Within DD-PBE0 on HSE06 geometries, aluminum-site indium in alpha-Al2O3 (charge +1, spin 1/2, about C1 symmetry, nucleus: Al with 6 O at 1.82 to 1.96 Å, 1.95 Å from the atom with the most spin) (remark: the sign means little, as η is near 1) is found to have a quadrupole coupling eQVzz/h of ²⁷Al of 4.21 MHz. Within r²SCAN on HSE06 geometries, P on Al's site in wurtzite AlN (P63mc) (charge -3, spin 1/2, about C1 symmetry, nucleus: Al with 4 N at 1.85 to 1.90 Å, 5.64 Å from the atom with the most spin) (remark: this charge is never the stable one) is found to have a quadrupole coupling eQVzz/h of ²⁷Al of 3.19 MHz and a net spin on the atom (in its Voronoi cell) of 0.003 electrons.